At the HSE06 level, O₃₀W₆Zr₇ (P3) (with the lattice vectors of Ti₇W₆O₃₀) shows a mean density of states in a window of roughly ±0.4 eV centred on EF of 0.164 states/eV per atom.
According to PBEsol, FePtCuNi2 (Cm) (R3m order with 40% unlike pairs) has a mean density of states in a window of roughly ±0.4 eV centred on EF of 1.040 states/eV per atom, a degree of spin polarisation around EF of -36.83 %, a largest local magnetic moment (spin contribution) of 2.701 Bohr magnetons and an energy per atom referenced to the Pm-ordered phase with 47% unlike pairs of -25.84 meV/atom.
At the PBEsol level, C₆Ta₅V (C2/m) shows a mean density of states in a window of roughly ±0.4 eV centred on EF of 0.379 states/eV per atom.
According to PBEsol, Ga₂Ni₁₂TaV (I4/mmm) (remark: doubtful: the average over energy may be far from the value at the Fermi level itself, and can even change the other way) has a mean density of states in a window of roughly ±0.4 eV centred on EF of 0.570 states/eV per atom.
According to SOGGA11, BaCa₃Cu₂Rh₆ (R3m) (-3.6% strain applied along the [0001] axis) has a mean density of states in a window of roughly ±0.4 eV centred on EF of 0.929 states/eV per atom.
At the SCAN+rVV10 level, Cr₂InMo₃V₆ (Immm) (P = 3 GPa) shows a mean density of states in a window of roughly ±0.4 eV centred on EF of 0.753 states/eV per atom.
According to HSE06, Nb3VCr2Co2 (Fmm2) has a mean density of states in a window of roughly ±0.4 eV centred on EF of 0.693 states/eV per atom.
At the WC level, As₆Cu₆Hf₂Ta (P-31m) shows a mean density of states in a window of roughly ±0.4 eV centred on EF of 0.355 states/eV per atom.
At the HISS level, Cd₅PRu₆ (Immm) (with the lattice vectors of Ru₆In₅P) shows a mean density of states in a window of roughly ±0.4 eV centred on EF of 0.531 states/eV per atom.
At the PBEsol level, Al₃Ga₃Ir₂Rh₄ (Pmmm) (+2.4% strain applied along the [100] axis) (remark: doubtful: the average over energy may be far from the value at the Fermi level itself, and can even change the other way) shows a mean density of states in a window of roughly ±0.4 eV centred on EF of 0.336 states/eV per atom.
At the OFR2 level, RhSn₂ (Cmce) (+2% strain applied along the [100] axis) (remark: doubtful: the average over energy may be far from the value at the Fermi level itself, and can even change the other way) shows a mean density of states in a window of roughly ±0.4 eV centred on EF of 0.379 states/eV per atom.
According to r²SCAN, Co₉Fe₂Pd (P3m1) (+1% strain applied along the [0001] axis) has a mean density of states in a window of roughly ±0.4 eV centred on EF of 0.777 states/eV per atom, a degree of spin polarisation around EF of -66.23 % and a largest local magnetic moment (spin contribution) of 2.854 Bohr magnetons.